Within PBE0-D3(BJ)//ωB97X-D3(BJ), the gas-phase dissociative electron attachment e⁻ + AuF → Au + F⁻ (remark: not checked against measurements) is found to have a minimum energy thermochemically required for the reaction at 0 K of -0.33 eV.

Within CCSD(T)//ωB97X-D3(BJ), the gas-phase ion-pair formation e⁻ + GeMeEt → GeMe⁺ + C2H5⁻ + e⁻ (remark: not checked against measurements) is found to have a minimum energy thermochemically required for the reaction at 0 K of 9.83 eV.

Within ωB97M-V//ωB97X-D3(BJ), the gas-phase dissociative ionization e⁻ + IrMeCl → IrMe⁺ + Cl + 2 e⁻ (remark: not checked against measurements; a ground state's spin is unsure) is found to have a minimum energy thermochemically required for the reaction at 0 K of 11.65 eV.

the gas-phase dissociative electron attachment e⁻ + RhCp(OH2) → RhCp⁻ + H2O was studied in PBE0-D3(BJ)//ωB97X-D3(BJ) (remark: not checked against measurements), where its minimum energy thermochemically required for the reaction at 0 K equals -0.09 eV.

the reaction CoHF₂(g) + e⁻ → CoHF⁻(g) + F(g) was studied in B2GP-PLYP-D3(BJ)//ωB97X-D3(BJ) (remark: not checked against measurements; spin-contaminated), where its minimum energy thermochemically required for the reaction at 0 K equals 1.90 eV.

Within ωB97M-V//ωB97X-D3(BJ), the gas-phase dissociative ionization e⁻ + CFCl3 → CFCl2 + Cl⁺ + 2 e⁻ is found to have a minimum energy thermochemically required for the reaction at 0 K of 16.22 eV.

Within CCSD(T)//ωB97X-D3(BJ), dissociative electron ionisation of isolated BH₃(CO) (products: BH₃, CO⁺, 2 e⁻) (remark: not checked against measurements) is found to have a minimum energy thermochemically required for the reaction at 0 K of 14.95 eV.

the gas-phase dissociative electron attachment e⁻ + CF3OCF=CF2 → CF3OCFCF⁻ + F (parent molecule: perfluoro(methyl vinyl ether)) was studied in B2GP-PLYP-D3(BJ)//ωB97X-D3(BJ) (remark: not checked against measurements), where its minimum energy thermochemically required for the reaction at 0 K equals 2.78 eV.

Within CCSD(T)//ωB97X-D3(BJ), the gas-phase ion-pair formation e⁻ + AlMe(OAc) → Al(OAc)⁺ + CH3⁻ + e⁻ (remark: not checked against measurements) is found to have a minimum energy thermochemically required for the reaction at 0 K of 9.73 eV.

the fragmentation of gaseous Ir(SiH₃)(CO)₄ into Ir(CO)₄ and SiH₃⁻ upon electron capture was studied in r2SCAN-D4//ωB97X-D3(BJ) (remark: not checked against measurements), where its minimum energy thermochemically required for the reaction at 0 K equals 1.45 eV.

dissociative electron capture by gaseous Si(SiH₃)F to give Si(SiH₃) + F⁻ was studied in CCSD(T)//ωB97X-D3(BJ) (remark: not checked against measurements), where its minimum energy thermochemically required for the reaction at 0 K equals 2.62 eV.

the gas-phase ion-pair formation e⁻ + ZrF4(OMe2) → ZrF4⁻ + Me2O⁺ + e⁻ was studied in ωB97M-V//ωB97X-D3(BJ) (remark: not checked against measurements), where its minimum energy thermochemically required for the reaction at 0 K equals 10.06 eV.

Within PBE0-D3(BJ)//ωB97X-D3(BJ), the electron-induced heterolytic cleavage ZnClBr → ZnCl⁺ + Br⁻ in the gas phase (remark: not checked against measurements) is found to have a minimum energy thermochemically required for the reaction at 0 K of 9.53 eV.

Within CCSD(T)//ωB97X-D3(BJ), the reaction SiFClBrI(g) + e⁻ → SiClBrI⁻(g) + F(g) (remark: not checked against measurements) is found to have a minimum energy thermochemically required for the reaction at 0 K of 3.30 eV.

dissociative electron capture by gaseous CFClI to give CFI + Cl⁻ was studied in ωB97M-V//ωB97X-D3(BJ) (remark: not checked against measurements), where its minimum energy thermochemically required for the reaction at 0 K equals -0.87 eV.

the electron-induced heterolytic cleavage IrF(CO)₃ → Ir(CO)₃⁺ + F⁻ in the gas phase was studied in r2SCAN-D4//ωB97X-D3(BJ) (remark: not checked against measurements), where its minimum energy thermochemically required for the reaction at 0 K equals 9.33 eV.

the gas-phase dissociative ionization e⁻ + GaCl(AsH3) → GaCl⁺ + AsH3 + 2 e⁻ was studied in B2GP-PLYP-D3(BJ)//ωB97X-D3(BJ) (remark: not checked against measurements), where its minimum energy thermochemically required for the reaction at 0 K equals 10.00 eV.

the gas-phase dissociative electron attachment e⁻ + AsHEt → AsEt + H⁻ was studied in r2SCAN-D4//ωB97X-D3(BJ) (remark: not checked against measurements), where its minimum energy thermochemically required for the reaction at 0 K equals 2.22 eV.

the reaction HfOBr(g) + e⁻ → HfO⁻(g) + Br(g) was studied in ωB97M-V//ωB97X-D3(BJ) (remark: not checked against measurements; includes a large, rough spin-orbit shift), where its minimum energy thermochemically required for the reaction at 0 K equals 2.90 eV.

Within PBE0-D3(BJ)//ωB97X-D3(BJ), Ru(CO)₃(PF₃)⁻ formation from gaseous Ru(CO)₄(PF₃) by electron-induced dipolar dissociation with loss of CO⁺ (remark: not checked against measurements) is found to have a minimum energy thermochemically required for the reaction at 0 K of 13.39 eV.

Within PBE0-D3(BJ)//ωB97X-D3(BJ), the gas-phase dissociative ionization e⁻ + InMe2(OAc) → InMe(OAc)⁺ + CH3 + 2 e⁻ (remark: not checked against measurements) is found to have a minimum energy thermochemically required for the reaction at 0 K of 9.16 eV.

Within ωB97M-V//ωB97X-D3(BJ), the gas-phase dissociative ionization e⁻ + GeCpCl3 → GeCpCl2⁺ + Cl + 2 e⁻ (remark: not checked against measurements) is found to have a minimum energy thermochemically required for the reaction at 0 K of 11.05 eV.

the reaction SnBr₂I(g) + e⁻ → SnBr₂⁻(g) + I(g) was studied in CCSD(T)//ωB97X-D3(BJ) (remark: not checked against measurements), where its minimum energy thermochemically required for the reaction at 0 K equals -0.95 eV.

Within CCSD(T)//ωB97X-D3(BJ), the gas-phase dissociative ionization e⁻ + AlCpH2 → AlCpH + H⁺ + 2 e⁻ (remark: not checked against measurements) is found to have a minimum energy thermochemically required for the reaction at 0 K of 16.96 eV.

the gas-phase dissociative electron attachment e⁻ + AlCl(NEt2) → AlCl⁻ + NEt2 was studied in ωB97M-V//ωB97X-D3(BJ) (remark: not checked against measurements), where its minimum energy thermochemically required for the reaction at 0 K equals 1.63 eV.

Within PBE0-D3(BJ)//ωB97X-D3(BJ), the reaction Ir(CO)(N₂)(g) + e⁻ → Ir(N₂)⁺(g) + CO(g) + 2e⁻ (remark: not checked against measurements) is found to have a minimum energy thermochemically required for the reaction at 0 K of 11.28 eV.

Within B2GP-PLYP-D3(BJ)//ωB97X-D3(BJ), the gas-phase dissociative ionization e⁻ + MoCl2(PMe3)2 → MoCl(PMe3)2⁺ + Cl + 2 e⁻ (remark: not checked against measurements; a ground state's spin is unsure) is found to have a minimum energy thermochemically required for the reaction at 0 K of 9.76 eV.

the gas-phase ion-pair formation e⁻ + TaMe4 → TaMe3⁺ + CH3⁻ + e⁻ was studied in r2SCAN-D4//ωB97X-D3(BJ) (remark: not checked against measurements; a structure keeps a stray imaginary mode), where its minimum energy thermochemically required for the reaction at 0 K equals 9.08 eV.

Within B2GP-PLYP-D3(BJ)//ωB97X-D3(BJ), the gas-phase dissociative electron attachment e⁻ + CoO(OH)2 → Co(OH)2⁻ + O (remark: not checked against measurements; spin-contaminated) is found to have a minimum energy thermochemically required for the reaction at 0 K of 0.54 eV.

Within r2SCAN-D4//ωB97X-D3(BJ), the gas-phase dissociative electron attachment e⁻ + W(NtBu)(NMe2)2 → W(NtBu)(NMe2) + NMe2⁻ (remark: not checked against measurements; a ground state's spin is unsure) is found to have a minimum energy thermochemically required for the reaction at 0 K of 3.43 eV.

Within ωB97M-V//ωB97X-D3(BJ), dissociative electron ionisation of isolated RuCl₂(CO)₄ (products: RuCl₂(CO)₃, CO⁺, 2 e⁻) (remark: not checked against measurements) is found to have a minimum energy thermochemically required for the reaction at 0 K of 15.42 eV.

Within PBE0-D3(BJ)//ωB97X-D3(BJ), dissociative electron capture by gaseous PF₂Br to give PFBr + F⁻ (remark: not checked against measurements) is found to have a minimum energy thermochemically required for the reaction at 0 K of 1.84 eV.